Within harmonic transition-state theory on optB88-vdW//rev-vdW-DF2, MoO2I2* dissociation to MoO2I* + I* on Al/Mo(110) with 14.3 Al atoms/nm² (lateral cell area: 1.12 nm²) (remark: the same calculation in rev-vdW-DF2 missed its lab check on clean surfaces' barriers; may be too fast, as any rise to the separated fragments isn't counted) is found to have a log₁₀ of the surface reaction probability per collision from the gas phase at 300 °C of 0.0.
the elementary step RuH2(PF3)4* → RuH2(PF3)3* + PF3* on Ru(0001) at an O precoverage of 7.5 nm⁻² (lateral cell area: 1.59 nm²) was studied in harmonic transition-state theory on RPBE//rev-vdW-DF2 (remark: an earlier saddle may be higher; may be too fast, as any rise to the separated fragments isn't counted; further bonds break past the saddle), where its log10(reaction probability per collision from the gas) at 300 °C, site blocking by the layer ignored equals -22.6.